DFT results

r2SCAN+rVV10 gives PtY₂Se₄ [No. 14] a theoretical density of 6.88 g/cm3, an energy relative to competing phases of 52 meV per atom and a crystal binding energy relative to isolated atoms of 5.28 eV/atom.
HSE06 predicts that HgNaAs [No. 129] has a calculated band-gap energy of 0.00 eV.
r2SCAN gives Fe₆Mn₂H [No. 225] an E_form of 0.09 eV/atom.
r2SCAN gives HgAs₂S₄ [No. 1] a theoretical density of 4.37 g/cm3, an energy relative to competing phases of 30 meV per atom and a crystal binding energy relative to isolated atoms of 2.72 eV/atom.
AFQMC on cohesion (with the RPA's size correction) predicts that MoN₂ [No. 187] has an AFQMC atomization energy per atom of 5.76 eV/atom and a relative correlation contribution to the cohesive energy of 79 %.
PBEsol+DMFT at 600 K with a fixed double counting, paramagnetic gives NiGaS2 [I212121] (double counting: fixed, bands: pbesol, kelvin: 600) a DMFT spectral gap in the paramagnetic state of 1.1 eV, a largest screened local moment along one axis from paramagnetic DMFT of 0.91 Bohr magnetons and a largest equal-time local moment ⟨m_z²⟩^(1/2) from dynamical mean-field theory (DMFT) of 1.04 Bohr magnetons.
r2SCAN predicts that Hf8MnB18 [R-3m] has a theoretical density of 10.55 g/cm3, an energy relative to competing phases of 28 meV per atom, a crystal binding energy relative to isolated atoms of 7.09 eV/atom and a density of states at the Fermi level of 0.10 per eV per atom.
r2SCAN gives CuLi₂SiO₄ [No. 15] a theoretical density of 3.46 g/cm3, an energy relative to competing phases of 48 meV per atom and a crystal binding energy relative to isolated atoms of 5.08 eV/atom.
HSE06 gives Cd₂MgGe₃P₆ [No. 122] a magnetic moment of 0.00 μB per atom.
r2SCAN gives full-Heusler InFeCo₂ a shear modulus μ of 75 GPa and a modulus of elasticity of 194 GPa.
r2SCAN predicts that Nb₃Ti₂C [No. 139] has a largest local moment of 0.84 Bohr magnetons, a magnetization of 0.00 T, an absolute spin polarisation at the Fermi level of 0.00 % and a magnetic energy difference ΔE = E_other − EFM (lowest-energy other order) of -12 meV per magnetic atom.
the RPA on formation and cohesion (on r2SCAN's orbitals) gives Hf₃GeC₂ [No. 63] a RPA atomization energy per atom of 6.99 eV/atom and a RPA formation energy of -0.80 eV/atom.
PBEsol+DMFT at 600 K with a fixed double counting gives SnCr₅ [No. 12] (double counting: fixed, bands: pbesol, kelvin: 600) a magnetic-ion contribution to the states at the poorer edge of the DMFT gap (0 if there is no gap or a wide band sets it) of 0.00 %.
r2SCAN+rVV10 gives Ir₃BSb [No. 11] a volume per atom of 15.3 Å3/atom.
r2SCAN+rVV10 gives AuTh₃AsSe [No. 44] a magnetic moment of 0.00 μB per atom.
r2SCAN gives Sc2ZrTc [Cmcm] a magnetic moment of 0.00 μB per atom.